{"compound": "ZrSiO4", "space_group": "Pmn21, no. 31", "method": "SCAN", "enthalpy of formation [eV/atom]": -3.18, "lab value": "ZrSiO4 (zircon, I41/amd): formation enthalpy -486 kcal/mol (298 K)"}
{"compound": "Ge3Sn", "space_group": "P-3m1, no. 164", "method": "GFN1-xTB (tight binding)", "volume [A^3/atom]": 26.2}
{"compound": "Sn5Ge7", "space_group": "C2, no. 5", "method": "MACE-MPA-0 (machine-learned potential)", "enthalpy of formation [eV/atom]": 0.16}
{"compound": "V4C3N", "space_group": "Pm-3m, no. 221", "method": "LAK", "DOS near EF (about ±0.2 eV) [states/eV per atom]": 0.551}
{"compound": "SrFeCO2", "space_group": "P4/mmm, no. 123", "system": "(100)-plane biaxial strain: +2.4%", "method": "GGA-PBE", "magnetic moment per atom [μB per atom]": 0.35}
{"compound": "Na2ZrMoO6", "space_group": "R3, no. 146", "method": "PET-OMAD-S (machine-learned potential)", "B0 [GPa]": 113}
{"compound": "HfSiO4", "space_group": "F-43m, no. 216", "system": "+2% biaxial strain parallel to (111), zero out-of-plane strain", "method": "HSE06@PBE", "computed minimum direct band gap [eV]": 6.291}
{"compound": "W3MoO12", "space_group": "P4/mmm, no. 123", "system": "-2% strain applied along the [001] axis", "method": "GGA-PBEsol", "length of lattice vector a [angstrom]": 7.618, "cell length c [angstrom]": 3.728, "ρ [g/cm3]": 6.443, "⟨dNN⟩ [angstrom]": 1.883, "shortest bond length from O to its first coordination sphere [angstrom]": 1.864, "longest O bond length in the first coordination shell [angstrom]": 1.910}